First-principles data

HSE06 on r²SCAN geometries predicts that an extra Li atom in hydrogenated amorphous silicon carbonitride (SiCN:H) with 39% H (charge 0, mean over cells) (remark: not checked against measurements; the glass is a bond-switching model; charge or spin leaves the guest in some cells) has a barrier to migrate 10 Å from its lowest site of 1.27 eV.
DD-PBE0 on r²SCAN geometries predicts that interstitial Na in organosilicate glass (SiCOH) with a CH3/Si ratio of 2/3 (charge 0, mean over cells) (remark: not checked against measurements; the glass is a bond-switching model; charge or spin leaves the guest in some cells) has a barrier to migrate 10 Å from its lowest site of 0.44 eV.